Computed values

We ran r2SCAN+rVV10 on tin(II) selenide (space group I4mm) and found that its n(Sn 5s) per atom summed over filled states is 1.9, its centre of gravity of the occupied Sn 5s states with respect to the top of the valence band is -6.31 eV, its n(Sn 5p) per atom summed over filled states is 1.8, its n(Se 4p) per atom summed over filled states is 4.5 and its centre of gravity of the occupied Se 4p states with respect to the top of the valence band is -3.57 eV.